Calculated properties

GGA-PBEsol predicts that CaLaS2 (P4/mmm) has a density of states within about 0.2 eV of the Fermi energy of 0.305 states/eV per atom, a mean carrier speed at the Fermi energy of 7.333 10⁵ m/s, a VRH shear modulus G of 43.20 GPa, an isotropic Young's modulus in the Voigt–Reuss–Hill (VRH) scheme of 109.0 GPa, a C11 of 129.5 GPa and a C12 of 78.07 GPa.

r²SCAN gives D022 TaNi3 (I4/mmm) (-1.2% biaxial strain in the (001) plane) a density of states within about 0.2 eV of the Fermi energy of 0.361 states/eV per atom, a mean carrier speed at the Fermi energy of 4.547 10⁵ m/s, an E_strained − E_unstrained of 4.215 meV per atom and an average of the two in-plane principal stresses (tension taken as positive) of -4.788 GPa.